DFT results

strontium metatantalate (space group #12), +0.5% biaxial strain parallel to (100)
functional: HSE06+BSE
EB of the lowest-lying direct exciton: 1.095 eV
E_opt (first bright exciton): 4.789 eV
refractive index at 589 nm including excitonic effects: 2.025

K2NaGeOF5 (space group I4mm), +2.25% biaxial strain in the (110) plane, other dimensions held
functional: G0W0+BSE
EB of the lowest-lying direct exciton: 1.899 eV
E_opt (first bright exciton): 5.246 eV
refractive index at 589 nm including excitonic effects: 1.470